Computed values

When a Zn atom (neighbours O at 1.92, 2.00, 2.14 and 2.41 Å; H at 1.61 Å; nearest metal Zn at 2.92 Å; 1.61 Å from the defect) at interstitial H (charge -1; as H on metal; nearest metals Zn at 1.6 Å, Zn at 1.6 Å, Zn at 2.8 Å, Zn at 2.9 Å and Zn at 3.2 Å) in amorphous Ga-Zn oxide (Ga:Zn = 1:5) is calculated with r²SCAN ΔSCF (remark: not checked against measurements; a learned potential made the glass; usually not the lowest form at this charge; includes a lasting rearrangement of the glass; without the cell's charged background, about 0.2 eV higher per unit of positive charge), the zinc 2p core-level binding energy minus its mean value in the film without defects is -0.21 eV.

When a Zn atom (with a share of the trapped electrons; neighbours O at 1.98 and 1.99 Å; nearest metal Zn at 2.36 Å; 1.65 Å from the defect) at an O vacancy (charge 0; the missing O was bonded to 1 In and 3 Zn; nearest metals Zn at 1.6 Å, Zn at 2.1 Å, Zn at 2.3 Å, In at 2.6 Å and Zn at 3.3 Å) in indium zinc oxide (amorphous, 1 In per 5 Zn) is calculated with r²SCAN ΔSCF (remark: not checked against measurements; a learned potential made the glass), the zinc 2p core-level binding energy minus its mean value in the film without defects is 0.54 eV.

We ran r²SCAN ΔSCF on the nearest metal to an H on metal at an O vacancy holding two H (charge 0) in amorphous 2:1:2 indium-gallium-zinc oxide (remark: not checked against measurements; a learned potential made the glass; most sites include a lasting rearrangement of the glass) and found that its ΔEB(Zn 2p) relative to the Zn average in the defect-free film (mean of 4 sites where the atom is Zn) is 0.39 eV, its ΔEB(Zn 2p) relative to the Zn average in the defect-free film (minimum of 4 Zn sites) is -0.12 eV, its ΔBE(Zn 2p) relative to the Zn mean in the defect-free film (max of 4 Zn sites) is 0.71 eV and its Zn 2p binding energy shift scatter (1σ, 4 sites where the selected atom is Zn) is 0.39 eV.

When a Zn atom (neighbours O at 1.97, 1.99, 2.01 and 2.13 Å; nearest metal Zn at 2.85 Å; 2.23 Å from the defect) at interstitial H (charge +1; as a hydroxyl; nearest metals Zn at 2.2 Å, In at 2.6 Å, In at 2.7 Å, In at 2.7 Å and In at 2.9 Å) in amorphous In-Zn oxide (In:Zn = 1:1) is calculated with HSE06 ΔSCF on r²SCAN geometries (remark: not checked against measurements; a learned potential made the glass; without the cell's charged background, about 0.2 eV higher per unit of positive charge), the zinc 2p core-level binding energy minus its mean value in the film without defects is 0.31 eV.

When the nearest metal to an H on metal at an O vacancy holding one H (charge -1; with two electrons trapped on metals) in amorphous 1:2:1 indium-gallium-zinc oxide is calculated with LAK ΔSCF on r²SCAN geometries (remark: not checked against measurements; a learned potential made the glass; without the cell's charged background, about 0.2 eV higher per unit of positive charge; some sites may ionize in a larger cell; some sites include a lasting rearrangement of the glass; most sites are probably less stable than at charge +1), the ΔEB(Zn 2p) relative to the Zn average in the defect-free film (mean of 9 sites where the atom is Zn) is 0.10 eV, the ΔEB(Zn 2p) relative to the Zn average in the defect-free film (minimum of 9 Zn sites) is -0.45 eV, the ΔBE(Zn 2p) relative to the Zn mean in the defect-free film (max of 9 Zn sites) is 0.34 eV, the site-averaged zinc 2p core-electron binding energy shift (ΔCEBE) for the 5 sites bonded to 3 oxygen and 1 hydrogen atoms, relative to the zinc mean in the defect-free film is 0.14 eV and the site-averaged zinc 2p core-electron binding energy shift (ΔCEBE) for the 4 sites bonded to 4 oxygen and 1 hydrogen atoms, relative to the zinc mean in the defect-free film is 0.03 eV.

When the Pb_Zn defect in sphalerite (ZnS) (charge 0, atom: Zn with 4 S at 2.33 to 2.34 Å, 5.4 Å from the defect) is calculated with PBEsol ΔSCF on r²SCAN geometries (remark: such values missed their lab check, which had only other elements), the Zn 2p XPS chemical shift relative to the defect-free host is 0.02 eV.

We ran r²SCAN ΔSCF on a Zn atom (with a share of the trapped electrons; neighbours O at 1.87, 2.04 and 2.10 Å; nearest metal In at 2.52 Å; 3.88 Å from the defect) at interstitial H (charge -1; as a hydroxyl; nearest metals Zn at 2.3 Å, Zn at 2.6 Å, In at 2.7 Å, In at 2.9 Å and In at 2.9 Å) in amorphous 5:1:6 indium-gallium-zinc oxide (remark: not checked against measurements; a learned potential made the glass; it may ionize in a larger cell; metals trap two of the electrons, and in HSE06 such forms are almost never as stable as charge +1; includes a lasting rearrangement of the glass; without the cell's charged background, about 0.2 eV higher per unit of positive charge) and found that its zinc 2p core-level binding energy minus its mean value in the film without defects is -0.03 eV.

We ran LAK ΔSCF on r²SCAN geometries on a Zn atom (neighbours O at 1.93, 2.00 and 2.11 Å; H at 1.59 Å; nearest metal Zn at 2.68 Å; 1.59 Å from the defect) at interstitial H (charge -1; as H on metal; nearest metals Zn at 1.6 Å, Zn at 1.9 Å, In at 2.2 Å, Zn at 3.0 Å and In at 3.4 Å) in amorphous In-Zn oxide (In:Zn = 1:2) (remark: not checked against measurements; a learned potential made the glass; usually not the lowest form at this charge; without the cell's charged background, about 0.2 eV higher per unit of positive charge) and found that its zinc 2p core-level binding energy minus its mean value in the film without defects is 0.45 eV.

When a Zn atom (bonded to 3 O at 1.93 to 2.09 Å and 1 N at 1.95 Å; bonded to the added N; 1.4 Å into the amorphous InGaZnO4 from the interface) at an O vacancy with added N (charge -1; 2.2 Å into the amorphous InGaZnO4 from the interface) in a stack of atomistic model 2 of the all-amorphous SiO₂-on-InGaZnO₄ stack is calculated with HSE06 ΔSCF (remark: atoms' shifts narrowly missed their lab check; one small model of the interface; includes a wider rearrangement of the stack), the Zn 2p core-level shift relative to the same atom in the defect-free structure is -0.60 eV.

We ran r²SCAN ΔSCF on a metal with a share of the trapped electrons at an O vacancy (charge 0) in amorphous 2:1:1 indium-gallium-zinc oxide (remark: not checked against measurements; a learned potential made the glass; some sites may ionize in a larger cell) and found that its ΔEB(Zn 2p) relative to the Zn average in the defect-free film (mean of 6 sites where the atom is Zn) is 0.13 eV, its ΔEB(Zn 2p) relative to the Zn average in the defect-free film (minimum of 6 Zn sites) is -0.31 eV, its ΔBE(Zn 2p) relative to the Zn mean in the defect-free film (max of 6 Zn sites) is 0.50 eV and its Zn 2p binding energy shift scatter (1σ, 6 sites where the selected atom is Zn) is 0.33 eV.

When a Zn atom (with a share of the trapped electrons; neighbours O at 1.95, 2.08 and 2.13 Å; nearest metal Ga at 2.40 Å; 1.39 Å from the defect) at an O vacancy (charge 0; the missing O was bonded to 2 Ga and 1 Zn; nearest metals Zn at 1.4 Å, Ga at 1.7 Å, Ga at 3.0 Å, Ga at 3.1 Å and Ga at 3.4 Å) in amorphous Ga-Zn oxide (Ga:Zn = 1:1) is calculated with LAK ΔSCF on r²SCAN geometries (remark: not checked against measurements; a learned potential made the glass), the zinc 2p core-level binding energy minus its mean value in the film without defects is -0.27 eV.

When a Zn atom (bonded to 4 O at 1.93 to 2.02 Å; 3.1 Å from the defect's centre; 0.5 Å into the amorphous In3GaZn2O8 from the interface) at an O vacancy with added NH (charge +6; 0.6 Å into the amorphous In3GaZn2O8 from the interface) in a stack of amorphous Al2O3 on amorphous In3GaZn2O8 is calculated with HSE06 ΔSCF (remark: atoms' shifts narrowly missed their lab check; one small model of the interface; includes a wider rearrangement of the stack; an unsure alignment; atoms move off their sites; the passivant doesn't stay bonded at the defect), the Zn 2p core-electron binding energy shift (ΔCEBE), zeroed at the interior average of the amorphous In₃GaZn₂O₈ film without the defect is 1.90 eV.

When Zn on Ga's site next to Zr on Ga's site in β-Ga2O3 in C2/m (charge 0, on the Ga site with 6 O at 1.94 to 2.07 Å, atom: Zn with 6 O at 1.99 to 2.29 Å, part of the defect) is calculated with HSE06 ΔSCF on r²SCAN geometries (remark: such values missed their lab check, which had only other elements), the Zn 2p core-level binding energy shift relative to substitutional Zn on the Ga site in charge state -1 is 0.59 eV.

We ran HSE06 ΔSCF on r²SCAN geometries on the metal atom (of those within 4 Å) whose 1s level changes most at interstitial H (charge +1) in low-density amorphous InGaZnO₄ (5.53 g/cm³) (remark: not checked against measurements; a learned potential made the glass; without the cell's charged background, about 0.2 eV higher per unit of positive charge; some sites aren't minima in HSE06; some sites include a lasting rearrangement of the glass) and found that its ΔEB(Zn 2p) relative to the Zn average in the defect-free film (mean of 13 sites where the atom is Zn) is 0.35 eV, its ΔEB(Zn 2p) relative to the Zn average in the defect-free film (minimum of 13 Zn sites) is -0.26 eV and its ΔBE(Zn 2p) relative to the Zn mean in the defect-free film (max of 13 Zn sites) is 0.68 eV.

We ran r²SCAN ΔSCF on a Zn atom (with a share of the trapped electrons; neighbours O at 1.90, 1.97 and 2.20 Å; nearest metal Zn at 2.37 Å; 2.38 Å from the defect) at interstitial H (charge -1; as a hydroxyl; nearest metals Zn at 2.4 Å, Zn at 2.4 Å, Ga at 2.5 Å, Zn at 2.9 Å and Zn at 3.1 Å) in gallium zinc oxide (amorphous, 1 Ga per 2 Zn) (remark: not checked against measurements; a learned potential made the glass; metals trap two of the electrons, and in HSE06 such forms are almost never as stable as charge +1; includes a lasting rearrangement of the glass; without the cell's charged background, about 0.2 eV higher per unit of positive charge) and found that its zinc 2p core-level binding energy minus its mean value in the film without defects is -0.12 eV.

We ran r²SCAN ΔSCF on a Zn atom (neighbours O at 1.89, 1.95 and 1.99 Å; H at 1.76 Å; nearest metal Zn at 2.77 Å; 1.76 Å from the defect) at an O vacancy with one H 3.6 Å away (charge -1; as H on metal; the missing O was bonded to 2 In and 1 Zn; the metals nearest to the vacant site are In at 1.6 Å, In at 2.1 Å, In at 2.2 Å, Zn at 2.6 Å and Zn at 3.1 Å) in amorphous 3:1:1 indium-gallium-zinc oxide (remark: not checked against measurements; a learned potential made the glass; it may ionize in a larger cell; metals trap two of the electrons, and in HSE06 such forms are almost never as stable as charge +1; without the cell's charged background, about 0.2 eV higher per unit of positive charge) and found that its zinc 2p core-level binding energy minus its mean value in the film without defects is 0.86 eV.